Calculated properties

compound, case, functional, remark, maximum deviation of oxygen from its ideal crystallographic position [Å]
"(La, W) co-doped anatase TiO2 (2 La_Ti + 1 W_Ti in 16 f.u.)", "stress-free P1 structure, lowest-energy arrangement identified", r2SCAN+rVV10, not checked against measurements, 0.91
rutile TiO2 with 3 Sb for Ti and 1 Li for Ti in 16 formula units, "lowest arrangement found, stress-free, space group C2", r2SCAN+rVV10, not checked against measurements; the rutile cell can't hold a distortion that may lower it, 0.11
a (001) superlattice of perovskite SrTiO3 and SrZrO3, "1 and 3 cation planes in turn, stress-free, space group Pc", r2SCAN+rVV10, not checked against measurements, 0.54
perovskite SrZrO3 supercell of 8 formula units with 2 Zr replaced by Nb and 1 Sr removed, "stress-free P1 structure, lowest-energy arrangement identified", r2SCAN+rVV10, not checked against measurements, 0.50